## 24R-SiC (R3m), +3.6% shear strain between [0001] and [1-100]
PBE+D3(BJ) results
effective mass of electrons: 0.46 m_e
expt.: unstrained SiC (alpha, wurtzite, P63mc): electron mass 0.6 m_e (300 K)

## LiFeO2 (C2/m)
SevenNet-0 (machine-learned potential) results
remark: doubtful: it relaxed to a cell whose proportions differ from the given one's by over 8%
cell volume per atom: 9 Å3/atom

## CdCl2 (R-3m), +0.75% biaxial strain in the (0001) plane
PET-OMat-S+D3(BJ) (machine-learned potential) results
E_strain: 0.568 meV atom⁻¹
direction-averaged in-plane stress σ_ip (positive for tension): 0.476 GPa

## ZrPtSi2 (Pmc21)
PW91 results
cell volume per atom: 17 Å3/atom

## CoNi4Si10 (R-3m)
DFT-PBEsol results
cell length a: 3.792 Å
lattice constant c: 46.45 Å
mass density: 4.948 g/cc
mean distance to the closest neighbouring atom: 2.303 Å
distance from silicon to the closest atom in its first coordination shell: 2.264 Å
maximum distance from Si to its first-shell neighbors: 2.675 Å

## Li2TiWO6 (R3), +2.4% uniaxial strain along [0001]
MACE-MPA-0 (machine-learned potential) results
E_strain: 3.205 meV atom⁻¹
uniaxial stress (tension positive): 4.094 GPa

## GaAl2Sb3 (P3m1)
DFT-PBEsol results
bulk elastic modulus: 53 GPa

## TaO2F (P42/mmc)
DFT (LDA) results
cell volume per atom: 15 Å3/atom

## NaP2BiSe6 (P21)
PET-OMat-S (machine-learned potential) results
remark: without LO-TO splitting
top zone-centre optical mode: 478 cm-1

## HfTiN2 (P-6m2)
DFT-PBE results
near-Fermi-level density of states (DOS, window half-width ≈ 0.2 eV): 0.271 states/eV per atom

## Sr2AlNbO6 (P4/mmm)
DFT (LDA) results
heat of formation: -3.4 eV atom⁻¹

## MnAl2B6 (C2/m)
MACE-MPA-0 (machine-learned potential) results
cell volume per atom: 8 Å3/atom